Computed values

1. Al2 Pd1 Pt1 Sc4 [Pmm2, no. 25]: DFT (r2SCAN) volume 19 Å³/atom
2. Cs2CdSnTeSe3 [Cmc21]: SevenNet-l3i5 (machine-learned potential) volume 38 Å³/atom
3. Ti4Mo3 [C2/m], -3% biaxial strain in the (100) plane: DFT (r2SCAN) volume 16 Å³/atom
4. Ba1 O8 Ta3 [P2_1/m, no. 11]: DFT (PBEsol) volume 15 Å³/atom
5. C4H6O2 [Fdd2], at 4 GPa: rVV10 volume 8 Å³/atom
6. Ni1 Si3 Ti1 Zr1 [Amm2, no. 38]: DFT (r2SCAN) volume 15 Å³/atom
7. Nb2NiPt [Pmm2], at 2 GPa: r2SCAN+SOC volume 15 Å³/atom
8. Co1 Fe6 Mn3 Ni6 [I4mm, no. 107], uniaxially strained by -1.5% along [001]: DFT (r2SCAN) (remark: doubtful) volume 12 Å³/atom